DFT results

Within transition-state theory on optB88-vdW//r2SCAN+rVV10, the reaction Ru(EtCp)(dmpd) → Ru(EtCp)* + dmpd* (Ru(EtCp)(dmpd) = (2,4-dimethylpentadienyl)(ethylcyclopentadienyl)ruthenium) at a full inhibitor layer of butanal (bound by butanal → C4H7O* + ½ H2; 5.6 per nm²), less one molecule per cell, on bare TiN(100) (1.78 nm² cell, gas at 10 Pa) (remark: not checked against measurements; from a constrained structure, not a true saddle; with estimated vibrations) is found to have a log10 of the surface reaction rate constant relative to the adsorbed state, k in s⁻¹, T = 250 °C of -40.1.

Within r2SCAN, the edge-type threading dislocation in ZnO (zinc(II) oxide) (space group P63mc) (Burgers vector 1/3⟨11-20⟩, line along [0001], glide plane (1-100), core structure: 8 ring, dipole array with cores 18 Å apart) (remark: not checked against measurements) is found to have an E_core (r_c = b) of 0.538 eV/Å, a dislocation line energy (core + elastic) of 1.123 eV/Å, a Kb²/4π of 0.344 eV/Å and a dislocation excess volume per unit length of -1.7 Å³/Å.

The reaction [CH3O3S]* + Hf(NMe2)4 → NMe2* + [CH3O3S]Hf(NMe2)3* (Hf(NMe2)4 = tetrakis(dimethylamido)hafnium) at a full inhibitor layer of methanesulfonic acid (bound by MeSO3H + OH* → CH3SO3* + H2O; 4.2 per nm²), less one molecule per cell, on a-HfO2 slab with 6.7 surface OH per nm² (lateral cell area 1.19 nm², under 10 Pa of gas) was studied in transition-state theory on r2SCAN+rVV10 (remark: not checked against measurements; from a constrained structure, not a true saddle; one patch of a glass that a learned potential made; the reference layer relaxed to a lower form; with estimated vibrations), where its log10 of the pre-exponential factor for the reaction from the adsorbed state in s⁻¹ at 250 °C equals 7.9 and its log10 of the surface reaction rate constant relative to the adsorbed state, k in s⁻¹, T = 250 °C equals 0.6.

Ge on Ti's site in anatase TiO2 (space group I41/amd) (in its lowest form at each charge) was studied in HSE06 (remark: the supercell may bias an open shell's anisotropy; not checked against measurements), where its defect level E(+1/0) − E_v, hydrostatic strain with ΔV/V₀ = -1.5% equals 0.577 eV, its Fermi level above E_V at which the stable charge state changes between +1 and 0, with -2% biaxial strain in the (001) plane equals 0.632 eV and its ε(+1/0) − E_VBM for the lowest-energy orientation under [100] uniaxial stress at -1% strain equals 0.635 eV.

Within PBEsol + Landauer transport, Σ3 (111)[1-10] symmetric tilt grain boundary of CsCl-structured NiAl with substitutional P on Ni sites (1.76 solutes per nm² of boundary) (remark: the same calculation in r2SCAN missed its lab check on pure metals' clean boundaries; may not be converged) is found to have a solute-induced increase in specific grain boundary resistance of 0.299 fΩ m², a RA of 0.978 fΩ m², an electron reflection coefficient R (mean) of 51.4 % and an area-normalized Landauer conductance of 0.5258 ×10¹⁵ S/m².

Within ωB97M-V/C-PCM//B3LYP-D4, the aqueous cleavage of the Si-C bond of SiF3-CH3 (a cluster model of a low-k organosilicate) by OH⁻ with N(CH3)4⁺ (3 further explicit waters, etchant at 1 mol/L, its parts already together, associative path) (remark: this method missed its lab check) is found to have a G(reactant complex) − G(separated reactants) at 25 °C of 38.5 kJ/mol, a G_rel of the Si–O bond-forming, H-transfer transition state TS1 (25 °C, zero at separated reactants) of 39.6 kJ/mol, a ΔG(separated reactants → intermediate adduct) at 25 °C of -62.6 kJ/mol, a Gibbs energy of the second transition state relative to the separated reactants (Si-O forms, Si-C breaks and H transfer, 25 °C) of 85.6 kJ/mol and a relative free energy of the product complex (PC) at 25 °C, with the sum of the isolated reactants set to zero of -161.7 kJ/mol.

Within ωB97M-V/SMD//B3LYP-D4, the second intermediate in the aqueous cleavage of the Si-Si bond of Si(OH)3-SiH3 (a cluster model of silicon) by NH2O⁻ (3 further explicit waters, etchant at 1 mol/L, associative path; at this point: with the bond broken and a new group on the center) is found to have a central Si atomic charge (IAO) of 1.93 e and a leaving Si atom charge (IAO) of -0.27 e.

Within transition-state theory on optB88-vdW//r2SCAN+rVV10, the reaction [C2H3O2]* + HfCp(NMe2)3 → NMe2* + [C2H3O2]Hf(C5H5)(NMe2)2* (HfCp(NMe2)3 = (cyclopentadienyl)tris(dimethylamido)hafnium) at a full inhibitor layer of acetic acid (bound by AcOH → C2H3O2* + ½ H2; 7.4 per nm²), less one molecule per cell, on bare W(110) (1.48 nm² cell, gas at 10 Pa) (remark: not checked against measurements; from a constrained structure, not a true saddle; with estimated vibrations) is found to have a log10 of the surface reaction rate constant relative to the adsorbed state, k in s⁻¹, T = 250 °C of -54.6.